Calculated properties

gaseous S(OtBu)2⁻, doublet, anion of: bis(tert-butoxo)sulfur
functional: ωB97X-D3(BJ)
Hirshfeld charge on S: -0.08 e
Hirshfeld charge on each tert-butoxo ligand: -0.46 e
Hirshfeld spin population on the S atom: 0.62
Hirshfeld spin population on each tert-butoxo ligand: 0.19

Ga-Zn-O in the amorphous phase (Ga:Zn at. ratio 1:1), O atom (bonded to 1 Ga and 2 Zn at 1.78 to 1.96 Å), defect-free, melt-quenched sample 4
functional: HSE06 on r2SCAN geometries
remark: such values missed their lab check; a learned potential made the glass
¹⁷O quadrupolar coupling constant C_Q: 4.43 MHz

amorphous indium gallium zinc oxide with an atomic ratio of In:Ga:Zn = 5:1:6, O atom (of a hydroxyl; neighbours Zn at 1.98 Å (which has 4 O), Zn at 2.00 Å (4 O), In at 2.20 Å (5 O); H at 1.007 Å; 1.01 Å from the defect) at interstitial H (charge +1; as a hydroxyl; nearest metals Zn at 2.4 Å, Zn at 2.4 Å, In at 2.6 Å, Ga at 2.7 Å and In at 2.9 Å)
functional: LAK ΔSCF on r2SCAN geometries
remark: a learned potential made the glass; without the cell's charged background, about 0.2 eV higher per unit of positive charge
ΔBE(O 1s) relative to the O mean in the defect-free film: 2.16 eV

amorphous SiO2 with 4.1 OH/nm², band of the Hf-O stretch of OH bonded to Hf (mixed with the motion of the slab's own bonds; the higher in wavenumber of 2 such; one mode per cell) at the reacting site before the step O-H* + O-Hf(OH)3* → (O)2Hf(OH)2* + H2O (earlier: HfCl4 binds at O-H and loses Cl as HCl, then H2O replaces the grafted group's Cl with OH, releasing HCl (three times)), slab model with a cell area of 1.5 nm²
functional: r2SCAN+rVV10
remark: one small patch, and a learned potential made the glass
average bond length for the stretching mode: 1.918 Å
Cartesian interatomic force constant along the bond: 25.4 eV/Å²

BN in F-43m, cubic, C substituting for N complexed with H in an interstitial position, charge 0, Cs symmetry, local vibrational mode: the highest of 2, mainly a stretch of C-H
functional: HSE06 at r2SCAN's lattice
harmonic wavenumber: 3225 cm-1

diamond cubic Si in Fd-3m, Al on Si's site next to Te on Si's site, in its lowest form at each charge
functional: HSE06 hybrid DFT
change in defect formation energy at -1.5% volumetric strain under hydrostatic deformation, charge state +1, Fermi level at the VBM: 162 meV
change in defect formation energy at +1.5% volumetric strain under hydrostatic deformation, charge state +1, Fermi level at the VBM: -158 meV
ΔEf at -2% biaxial strain in the (001) plane, lowest-energy defect orientation, q = +1, EF = E_VBM: 357 meV
ΔEf at +2% biaxial strain in the (001) plane, lowest-energy defect orientation, q = +1, EF = E_VBM: -106 meV
formation energy at -1% strain under [110] uniaxial stress relative to the unstrained crystal, charge state +1, energetically most favourable orientation, Fermi level at the valence band maximum: 130 meV
formation energy at +1% strain under [110] uniaxial stress relative to the unstrained crystal, charge state +1, energetically most favourable orientation, Fermi level at the valence band maximum: -30 meV

the reaction TaF5* → TaF4* + F* on Si-terminated TaSi2(10-12) precovered with 17.7 Ta per nm², 1.53 nm² cell
functional: RPBE//rev-vdW-DF2
remark: an adsorbed state may be short-lived; the layer has a lower arrangement that the search missed; the surface itself rearranges; a lower path, on which other bonds change too, may exist
reaction barrier measured from the adsorbed reactant: 1.03 eV

polar o-HfO2 with 6.25% of the cations replaced by Sc and 1.56% of the O sites left vacant as compensation, (111) epitaxial film, -1% biaxial strain, alloy modeled by one Hf30Sc2O63 SQS, polarization reversal of 32 formula units along the lowest path found without constraints
functional: HSE06 on r2SCAN+rVV10 geometries
remark: not checked against measurements
ΔEsw (switching barrier): 25.4 meV per formula unit

amorphous In-Zn oxide (In:Zn = 1:2), O atom (bonded to 2 In and 2 Zn; 3.61 Å from the defect) at interstitial H (charge -1; as a hydroxyl; nearest metals Zn at 2.2 Å, In at 2.5 Å, Zn at 2.5 Å, Zn at 2.6 Å and Zn at 2.7 Å)
functional: LAK on r2SCAN geometries
remark: such values missed their lab check; a learned potential made the glass; it may ionize in a larger cell; metals trap two of the electrons, and in HSE06 such forms are almost never as stable as charge +1; includes a lasting rearrangement of the glass; the sign means little, as η is near 1
¹⁷O quadrupolar coupling constant C_Q: -1.63 MHz

amorphous indium gallium zinc oxide with an atomic ratio of In:Ga:Zn = 5:1:3, O atom (bonded to 2 In and 1 Ga; 3.74 Å from the defect) at interstitial H (charge +1; as a hydroxyl; nearest metals Ga at 2.3 Å, In at 2.5 Å, Ga at 2.8 Å, In at 2.9 Å and Zn at 3.0 Å)
functional: r2SCAN meta-GGA
remark: such values missed their lab check; a learned potential made the glass; includes a lasting rearrangement of the glass; the sign means little, as η is near 1
¹⁷O quadrupolar coupling constant C_Q: 3.99 MHz
quadrupolar asymmetry: 0.96

HfSiO4 in I41/amd, Ti on Hf's site next to a vacancy of Hf, charge -2
functional: r2SCAN meta-GGA
Bader effective charge of an individual O atom at a distance of 1.2 Å from the defect center: -1.31 e
Bader effective charge of an individual O atom at a distance of 1.9 Å from the defect center: -0.77 e
⟨q_Bader⟩ over 3 O atoms at 2.6 Å from the defect centre: -1.45 e
⟨q_Bader⟩ over 2 O atoms at 2.8 Å from the defect centre: -1.44 e
Bader effective charge of an individual O atom at a distance of 3.1 Å from the defect center: -1.45 e
Bader effective charge of an individual O atom at a distance of 3.2 Å from the defect center: -0.86 e

gaseous TiOBr2, name: dibromooxotitanium
functional: G0W0@ωB97X-D3(BJ)//ωB97X-D3(BJ)
remark: not checked against measurements
electron binding energy of occupied level 7, numbered downward from the highest with degenerate levels taken together: 13.6 eV
electron binding energy of occupied level 8, numbered downward from the highest with degenerate levels taken together: 24.0 eV
electron binding energy of occupied level 9, numbered downward from the highest with degenerate levels taken together: 28.2 eV